HSE06 run on TaNbMo6 (Amm2) (remark: doubtful: it includes the strain energy of another functional's geometry) finished: formation energy = -0.11 eV/atom
MACE-MPA-0 (machine-learned potential) run on orthorhombic Fe6Ga3Al2V (Immm) finished: formation energy = -0.21 eV/atom
r2SCAN+SOC run on tetragonal BaAg3Ga (I4mm) finished: formation energy = -0.24 eV/atom
r2SCAN run on monoclinic InGa2SbAs2 (Cm) finished: formation energy = -0.35 eV/atom
PET-OMat-S (machine-learned potential) run on orthorhombic TaHfMo2P4 (Amm2) finished: formation energy = -0.81 eV/atom
LDA run on triclinic KCdGaTe3 (P1) (remark: doubtful: it includes the strain energy of another functional's geometry) finished: formation energy = -0.44 eV/atom
HSE06 run on tetragonal SrHgF4 (P4/mmm) finished: formation energy = -2.79 eV/atom
HSE06 run on La2AuAl7 (P-4m2) (remark: doubtful: it includes the strain energy of another functional's geometry) finished: formation energy = -0.55 eV/atom
LDA run on rhombohedral BSe (R-3m) (remark: doubtful: it includes the strain energy of another functional's geometry) finished: formation energy = -0.15 eV/atom
r2SCAN+SOC run on rhombohedral Ga5N3P2 (R-3m) finished: formation energy = 0.10 eV/atom
HSE06 run on orthorhombic TaWN2 (Cmc21) finished: formation energy = -0.66 eV/atom
OFR2 run on LiFeSn2O6 (R3) (remark: not the ground state) finished: formation energy = -1.64 eV/atom
optB88-vdW run on orthorhombic AgNi5 (Pmmm) (remark: doubtful: it includes the strain energy of another functional's geometry) finished: formation energy = 0.13 eV/atom
PBEsol run on GaAl2As2Sb (Cm) finished: formation energy = -0.28 eV/atom
MS-PBEl run on tetragonal CaAuCuGe2 (I-4m2) finished: formation energy = -0.46 eV/atom
r2SCAN run on trigonal PdAuIn2 (P-3m1) finished: formation energy = -0.41 eV/atom
HSE06 run on orthorhombic La2Ru2Zn (Immm) (remark: doubtful: it includes the strain energy of another functional's geometry) finished: formation energy = -0.28 eV/atom
r2SCAN run on orthorhombic Ca2MgNi2 (Immm) finished: formation energy = -0.09 eV/atom
rSCAN run on trigonal InGa3Al4N8 (P3m1) (remark: doubtful: it includes the strain energy of another functional's geometry) finished: formation energy = -1.01 eV/atom
MACE-MPA-0 (machine-learned potential) run on tetragonal Pt5SiAs (P4/mmm) finished: formation energy = -0.27 eV/atom
LDA run on orthorhombic SrPbHf2S4O2 (Imm2) (remark: doubtful: it includes the strain energy of another functional's geometry) finished: formation energy = -2.16 eV/atom
r2SCAN+D3(BJ)+SOC run on HfTiNbC3 (I4mm) finished: formation energy = -0.97 eV/atom
r2SCAN run on Sn6Se5Te (C2/m) finished: formation energy = -0.38 eV/atom
r2SCAN+rVV10 run on orthorhombic ZrAg5 (Cmmm) finished: formation energy = 0.07 eV/atom
PBEsol run on tetragonal Y4Ir3Pd (P4/mmm) finished: formation energy = -0.80 eV/atom
HSE06 run on AgIn2SbTe2 (I-4m2) finished: formation energy = -0.34 eV/atom
PBEsol run on tetragonal MgZn4Se5 (I-4) finished: formation energy = -0.77 eV/atom
r2SCAN run on tetragonal MgSc3Ru2 (P4/mmm) finished: formation energy = -0.51 eV/atom
PET-OMAD-S (machine-learned potential) run on monoclinic Au6Sb3TeSe2 (Cm) finished: formation energy = -0.03 eV/atom
r2SCAN run on orthorhombic Fr4BiAsSb4 (Fmm2) finished: formation energy = -0.46 eV/atom
PET-MAD-S 1.6 (machine-learned potential) run on rhombohedral Y2Zr3Zn2 (R3m) finished: formation energy = -0.19 eV/atom
RPA@r2SCAN run on tetragonal Cr2Sn (I4/mmm) (remark: doubtful: it includes the strain energy of another functional's geometry) finished: formation energy = 0.19 eV/atom